Formula; Space group; System; Method; Result
orthorhombic lithium thallium oxide (LiTlO); Pmmn; -; HSE06+D3; "lattice parameter along the a axis 3.305 Å; b lattice parameter 3.525 Å; unit-cell edge length c 8.438 Å; ρ 7.681 g cm⁻³; ⟨dNN⟩ 2.069 Å; shortest Tl nearest-neighbor distance 2.365 Å"
rhombohedral intermetallic Fe5Co2Ni; R3m; -; r²SCAN; "lattice parameter along the a axis 4.013 Å; unit-cell edge length c 19.71 Å; ρ 8.259 g cm⁻³; ⟨dNN⟩ 2.439 Å; shortest Ni–neighbor distance in the first coordination shell 2.463 Å; distance from Ni to its farthest first-shell neighbor 2.497 Å"
rhombohedral intermetallic YCoNi2; R3m; -; PBE; "lattice parameter along the a axis 4.946 Å; unit-cell edge length c 48.80 Å"
triclinic magnesium cadmium mercury selenide (MgCdHg2Se4); P-1; biaxial ε∥ = +1.2%, (010) plane; r²SCAN; "lattice parameter along the a axis 4.679 Å; b lattice parameter 6.997 Å; unit-cell edge length c 13.61 Å; ρ 6.499 g cm⁻³; ⟨dNN⟩ 2.530 Å; shortest Hg–neighbor distance in the first coordination shell 2.494 Å"
rhombohedral Sc4Se3Te3; R-3m; biaxial ε∥ = -1.5%, (0001) plane; HSE06+D3; "lattice parameter along the a axis 3.924 Å; unit-cell edge length c 59.98 Å; ρ 4.979 g cm⁻³; ⟨dNN⟩ 2.745 Å; shortest Sc–neighbor distance in the first coordination shell 2.601 Å; distance from Sc to its farthest first-shell neighbor 2.847 Å"
trigonal intermetallic Nb4Mo3Ni2; P-3m1; uniaxially strained by -2.25% along [1-100]; r²SCAN; "lattice parameter along the a axis 4.368 Å; unit-cell edge length c 8.361 Å; ρ 9.193 g cm⁻³; ⟨dNN⟩ 2.626 Å; shortest Nb–neighbor distance in the first coordination shell 2.607 Å; distance from Nb to its farthest first-shell neighbor 3.206 Å"
tetragonal intermetallic Mg2GdAg; I4/mmm; at 4.5 GPa; PBEsol; "lattice parameter along the a axis 4.816 Å; unit-cell edge length c 6.844 Å; ρ 6.564 g cm⁻³; ⟨dNN⟩ 2.954 Å; shortest Gd–neighbor distance in the first coordination shell 2.954 Å; distance from Gd to its farthest first-shell neighbor 2.954 Å"
tetragonal Ag2Tl2SeS; P4mm; -; r²SCAN; "lattice parameter along the a axis 4.260 Å; unit-cell edge length c 8.226 Å; ρ 8.184 g cm⁻³; ⟨dNN⟩ 2.874 Å"